* Mg<sub>6</sub>GeO<sub>8</sub> (Fm-3m), native O interstitial (O<sub>i</sub>): r2SCAN with HSE06 band edges unpaired electrons (charge +2) 2, unpaired electrons (charge +1) 1, unpaired electrons (charge 0) 0.00, unpaired electrons (charge -1) 1, unpaired electrons (charge -2) 0.00